First-principles data

compound & theory & remark & barrier height from the separately adsorbed reactants [eV] \\
\hline
reaction Ru(EtCp)2* + O* → Ru(cyclo[C(CHCH3)CHCHCHCH])(EtCp)* + OH* on Ru(10-11) & rev-vdW-DF2 & this method missed its lab check; a lower path, on which other bonds change too, may exist; the barrier may be too low, as DFT didn't follow the whole path & 1.57 \\